Simulation summary

D019 WCo₃, -3% strain along the [0001] axis, no transverse cell relaxation by HSE06 hybrid DFT -> computed band gap 0.00 eV